{"compound": "C₁₅H₁₀Br₄N₂", "space_group": "#2", "method": "r2SCAN+rVV10", "energy of formation [eV per atom]": 0.09}
{"compound": "MgZn₂Fe₃O₈", "space_group": "#166", "method": "r2SCAN+U", "energy of formation [eV per atom]": -1.82}
{"compound": "Li₄Pd₃", "space_group": "#139", "method": "DFT (r2SCAN)", "energy of formation [eV per atom]": -0.36}
{"compound": "LaFeWO₆", "space_group": "#7", "method": "r2SCAN+U", "energy of formation [eV per atom]": -2.52}
{"compound": "CaMg₂(PO₄)₂", "space_group": "#147", "method": "DFT (r2SCAN)", "energy of formation [eV per atom]": -2.92}
{"compound": "Ta6AlGe", "space_group": "Pm-3", "method": "DFT (r2SCAN)", "energy of formation [eV per atom]": -0.18}
{"compound": "YNiSn2", "space_group": "Pnma", "method": "DFT (r2SCAN)", "energy of formation [eV per atom]": -0.60}
{"compound": "Rb₂ZrIBr₅", "space_group": "#107", "method": "r2SCAN+rVV10", "energy of formation [eV per atom]": -1.78}
{"compound": "Sc₅In₂Si", "space_group": "#140", "method": "DFT (r2SCAN)", "energy of formation [eV per atom]": -0.57}
{"compound": "Hg₃InAsSCl₄", "space_group": "#186", "method": "r2SCAN+rVV10", "energy of formation [eV per atom]": -0.80}
{"compound": "Cs₈Au₃Br₄Cl", "space_group": "#166", "method": "r2SCAN+rVV10", "energy of formation [eV per atom]": -1.37}
{"compound": "Sc₆GeSb₂Te₃", "space_group": "#12", "method": "DFT (r2SCAN)", "energy of formation [eV per atom]": -1.23}
{"compound": "MgPd₂Te", "space_group": "#123", "method": "DFT (r2SCAN)", "energy of formation [eV per atom]": -0.50}
{"compound": "AgPdBrF₂", "space_group": "#63", "method": "DFT (r2SCAN)", "energy of formation [eV per atom]": -0.98}
{"compound": "ordered YNi₂As₁.₅P₀.₅", "space_group": "#115", "method": "DFT (r2SCAN)", "energy of formation [eV per atom]": -0.89}
{"compound": "Fe₂Co₂NiIrGa₂", "space_group": "#115", "method": "DFT (r2SCAN)", "energy of formation [eV per atom]": -0.30}